Simulation summary

Calculations on O replacing N near the interface between an Al2O3 overlayer and Al0.25Ga0.75N(0001) (in the Al0.25Ga0.75N, 3.6 Å away from interface 1 with Al2O3, gallium face (0001)) with HSE06 hybrid DFT (remark: one site in one model; shallow levels aren't counted) yield a charge state stable throughout the band gap of Al0.25Ga0.75N of 1 e.